1. electron-induced dipolar dissociation of gaseous PCl2(SH) into PCl2⁺ and SH⁻: CCSD(T)//ωB97X-D3(BJ) (remark: not checked against measurements) thermodynamic threshold (T = 0 K) 8.95 eV
2. gas-phase dissociative electron attachment e⁻ + Hdmap → (CH3)2NCH2C(CH3)OH⁻ + H, parent molecule: 1-dimethylamino-2-propanol: B2GP-PLYP-D3(BJ)//ωB97X-D3(BJ) (remark: not checked against measurements) thermodynamic threshold (T = 0 K) 3.94 eV
3. gas-phase dissociative electron attachment e⁻ + SnMeF3 → SnF3⁻ + CH3: B2GP-PLYP-D3(BJ)//ωB97X-D3(BJ) (remark: not checked against measurements) thermodynamic threshold (T = 0 K) -1.17 eV
4. electron-induced dipolar dissociation of gaseous SnHBr3 into Br⁻ and SnHBr2⁺: B2GP-PLYP-D3(BJ)//ωB97X-D3(BJ) (remark: not checked against measurements) thermodynamic threshold (T = 0 K) 7.84 eV
5. gas-phase EI fragmentation MnF4 + e⁻ → [MnF3]⁺ + F + 2e⁻: PBE0-D3(BJ)//ωB97X-D3(BJ) (remark: not checked against measurements) thermodynamic threshold (T = 0 K) 14.00 eV
6. gas-phase ion-pair formation e⁻ + AcOEt → CH3C(O)OCH2⁺ + CH3⁻ + e⁻, parent molecule: ethyl acetate: ωB97M-V//ωB97X-D3(BJ) (remark: not checked against measurements) thermodynamic threshold (T = 0 K) 10.89 eV
7. gas-phase dissociative ionization e⁻ + Zr(OtBu)4 → Zr(OtBu)3⁺ + OtBu + 2 e⁻: r2SCAN-D4//ωB97X-D3(BJ) (remark: not checked against measurements) thermodynamic threshold (T = 0 K) 10.30 eV
8. gas-phase dissociative ionization e⁻ + HfF4(NCMe) → HfF3(NCMe) + F⁺ + 2 e⁻, NCMe: acetonitrile: PBE0-D3(BJ)//ωB97X-D3(BJ) (remark: not checked against measurements) thermodynamic threshold (T = 0 K) 23.65 eV
9. dissociative (e,2e) reaction of gas-phase WF2(NH2) leading to neutral WF(NH2) and the F⁺ ion: r2SCAN-D4//ωB97X-D3(BJ) (remark: not checked against measurements; a ground state's spin is unsure) thermodynamic threshold (T = 0 K) 23.68 eV
10. gas-phase ion-pair formation e⁻ + Ti(SiMe3)Cl3 → Ti(SiMe3)Cl2⁺ (rearranged) + Cl⁻ + e⁻: r2SCAN-D4//ωB97X-D3(BJ) (remark: not checked against measurements; a ground state's spin is unsure) thermodynamic threshold (T = 0 K) 7.97 eV
11. the gas-phase dissociative ionization e⁻ + SnFCl → SnCl + F⁺ + 2 e⁻: r2SCAN-D4//ωB97X-D3(BJ) (remark: not checked against measurements) thermodynamic threshold (T = 0 K) 22.64 eV
12. ion-pair dissociation of gaseous MgS into Mg⁺ and S⁻ by electron impact: PBE0-D3(BJ)//ωB97X-D3(BJ) (remark: not checked against measurements) thermodynamic threshold (T = 0 K) 7.59 eV
13. the gas-phase dissociative electron attachment e⁻ + GeH3F → GeH3 + F⁻: PBE0-D3(BJ)//ωB97X-D3(BJ) (remark: not checked against measurements) thermodynamic threshold (T = 0 K) 1.97 eV
14. gas-phase DEA channel WCl3(NH2) + e⁻ → WCl3⁻ + NH2: ωB97M-V//ωB97X-D3(BJ) (remark: not checked against measurements) thermodynamic threshold (T = 0 K) 1.75 eV
15. gas-phase DEA reaction LaCl3 + e⁻ → LaCl2⁻ + Cl: B2GP-PLYP-D3(BJ)//ωB97X-D3(BJ) (remark: not checked against measurements) thermodynamic threshold (T = 0 K) 3.97 eV
16. the gas-phase ion-pair formation e⁻ + SbH2(NEtMe) → SbH(NEtMe)⁺ + H⁻ + e⁻: PBE0-D3(BJ)//ωB97X-D3(BJ) (remark: not checked against measurements) thermodynamic threshold (T = 0 K) 8.60 eV
17. gas-phase dissociative electron attachment e⁻ + GaMe2(OEt) → GaMe2 + OEt⁻: PBE0-D3(BJ)//ωB97X-D3(BJ) (remark: not checked against measurements) thermodynamic threshold (T = 0 K) 2.38 eV
18. gas-phase dissociative ionization e⁻ + RhCp(NMe3) → RhCp⁺ + NMe3 + 2 e⁻: PBE0-D3(BJ)//ωB97X-D3(BJ) (remark: not checked against measurements) thermodynamic threshold (T = 0 K) 7.67 eV
19. gas-phase dissociative ionization e⁻ + iPrOH → (CH3)2COH⁺ + H + 2 e⁻, parent molecule: isopropanol: PBE0-D3(BJ)//ωB97X-D3(BJ) thermodynamic threshold (T = 0 K) 9.92 eV
20. electron-induced dipolar dissociation of gaseous AlH2I into I⁻ and AlH2⁺: B2GP-PLYP-D3(BJ)//ωB97X-D3(BJ) (remark: not checked against measurements) thermodynamic threshold (T = 0 K) 7.75 eV
21. electron-induced dipolar dissociation of gaseous TeBr2 into Br⁻ and TeBr⁺: B2GP-PLYP-D3(BJ)//ωB97X-D3(BJ) (remark: not checked against measurements) thermodynamic threshold (T = 0 K) 7.40 eV
22. gas-phase dissociative electron attachment e⁻ + NbO(OMe)2 → Nb(OMe)2⁻ + O: ωB97M-V//ωB97X-D3(BJ) (remark: not checked against measurements) thermodynamic threshold (T = 0 K) 6.56 eV
23. electron-induced dipolar dissociation of gaseous CHF2CF2CHF2 into F⁻ and CHF2CFCHF2⁺, parent molecule: 1,1,2,2,3,3-hexafluoropropane: B2GP-PLYP-D3(BJ)//ωB97X-D3(BJ) (remark: not checked against measurements) thermodynamic threshold (T = 0 K) 10.99 eV
24. gas-phase dissociative electron attachment e⁻ + PH2Ph → PH2 + Ph⁻: r2SCAN-D4//ωB97X-D3(BJ) (remark: not checked against measurements) thermodynamic threshold (T = 0 K) 2.34 eV